{"formula": "amorphous oxide of In and Ga in the atomic ratio 1:5", "case": "O atom (bonded to 2 In and 1 Ga; to 1 In and 2 Ga without the defect; 3.24 Å from the defect) at an O vacancy with two H 3.9 and 4.1 Å away (charge 0; as two H on metals; the missing O was bonded to 3 Ga; the metals nearest to the vacant site are Ga at 2.1 Å, Ga at 2.1 Å, Ga at 2.8 Å, Ga at 2.9 Å and Ga at 2.9 Å)", "xc": "DFT (r2SCAN)", "remark": "not checked against measurements; a learned potential made the glass; includes a lasting rearrangement of the glass; with the core hole its sign may differ", "O 1s BE shift (initial state only) vs. mean O BE of the defect-free film [eV]": -0.10, "O 1s binding energy shift without final-state effects, relative to the same atom in the absence of the defect [eV]": 0.28}
{"formula": "amorphous Ta50Si20N30 with one Ta atom replaced by Zr", "case": "mean value over the sites sampled", "xc": "DFT (r2SCAN)", "remark": "a learned potential made the glass", "Bader effective charge of Zr, positive for electron loss [e]": 1.55, "Bader volume of Zr [Å³]": 13.2, "on-site magnetic moment of Zr [Bohr magnetons]": 0, "nearest-neighbor distance of Zr [Å]": 2.19}
{"formula": "amorphous H12Si108 (a-Si:H, 10 at.% H)", "case": "reaction Si-Si + HCl → Si-Cl + H-Si of one molecule with one Si-Si bond, averaged over 2 representative bonds", "xc": "PBE0-D3(BJ) on r2SCAN+rVV10 geometries", "remark": "barely checked against measurements; a learned potential made the glass; probably about 0.2 eV too low, to judge by coupled cluster on molecules; many such bonds gave no path; the molecule may have easier ways to react; at some sites the attacked bond doesn't fully break", "ΔE‡ relative to the molecule's lowest minimum beside the bond [eV]": 0.30}
{"formula": "rutile SnO2", "sg": "#136", "case": "Sn-site Au (Au_Sn), charge 0, spin 1/2, about C2h symmetry, nucleus: O with 1 Au at 2.02 Å and 2 Sn at 2.09 Å, 2.02 Å from the atom with the most spin, mean of 2 alike", "xc": "hybrid DFT (HSE06)", "¹⁷O isotropic hyperfine coupling constant [MHz]": -16.8, "electron–nuclear dipolar coupling constant T for ¹⁷O (A∥ = A_iso + 2T) [MHz]": -4.03, "oxygen-17 quadrupole coupling constant (QCC) [MHz]": 9.28, "EFG asymmetry parameter η": 0.79, "net spin within the atom's Voronoi cell [electrons]": 0.021, "l = 0 projected spin population in the atom's PAW sphere [electrons]": 0.002}
{"formula": "the sublimation Zr2(thd)2(OiPr)6(s) → Zr2(thd)2(OiPr)6(g)", "case": "molecular crystal, space group P-1, 1 formula unit per primitive cell, an ordered model of a disordered crystal", "xc": "rev-vdW-DF2", "remark": "this method missed its lab check on differences between like compounds", "zero-point energy difference (gas − solid) [kJ/mol]": -1.7}
{"formula": "quartz-type GeO2", "case": "Ge-site Si (Si_Ge), charge 0, C2 symmetry, local vibrational mode: the 10th highest of 10, in a phonon gap", "xc": "DFT (r2SCAN)", "remark": "its lab check passed, but had no case like this", "harmonic vibrational wavenumber [cm^-1]": 370, "ω_harm (defect ²⁸Si → ³⁰Si) [cm^-1]": 369}
{"formula": "SiH2I–I bond-breaking step SiH2I2* → SiH2I* + I* on Si-terminated CoSi2(111) with 1.3 iPr-amd nm⁻² preadsorbed", "case": "1.49 nm² cell, iPr-amd: N,N'-diisopropylacetamidinate", "xc": "rev-vdW-DF2", "remark": "not checked against measurements", "reaction energy at infinite separation of the adsorbed species [eV]": -1.35}
{"formula": "Al–CH3CH(CH2)CH3 bond scission in adsorbed Al(CH3CH(CH2)CH3)2(EtCp) giving Al(CH3CH(CH2)CH3)(EtCp)* + CH3CH(CH2)CH3* on RuAl(110) with mixed Al/Ru termination", "xc": "harmonic transition-state theory on optB88-vdW//rev-vdW-DF2", "remark": "the same calculation in rev-vdW-DF2 missed its lab check on barriers", "log10 of the probability of reaction per surface impingement from the gas at 300 °C": 0.0}